First-principles data

* rhombohedral NiAg2Cu4(11-20) surface in R3m, 4.0 Å thin film: GGA-PBEsol max. atomic spin moment m_s 0.632 μ_B
* monoclinic NaTaOCl4 in C2/m, ultrathin sheet, layer count 2: r²SCAN+D3(BJ) (remark: doubtful: the cells may differ in a second way, such as a distortion that only some of them made, so their differences needn't come from the stated change) effective mass of electrons 0.98 m_0
* tetragonal indium arsenide (InAs) in P4_2/mnm: GW (G0W0@HSE06) computed band gap E_g 0.55 eV [lab value: InAs (phase not stated): band gap 0.36 eV (direct, approximate value)]
* CaSc2O4 in Cmcm, Cd substituting for Ca, 1 in 6: r²SCAN substitutional energy 4.31 eV
* tetragonal FeCo2Al3 in P4/mmm: r²SCAN magnetic moment 0.08 Bohr magnetons per atom
* monoclinic GaAl5P4As2 in Cm: r²SCAN a-axis length 14.52 Å, unit-cell parameter b 3.908 Å, c-axis lattice parameter 9.328 Å, interaxial angle β in the conventional cell 105.8 °
* Zr2AuAg in P4mm, neutral Zr-on-Ag antisite, 32-atom cell: GGA-PBEsol mean density of states in a window of roughly ±0.4 eV centred on E_F 0.680 states/eV per atom
* diamond cubic tin: DFT-LDA mean density of states in a window of roughly ±0.4 eV centred on E_F 0.090 states/eV per atom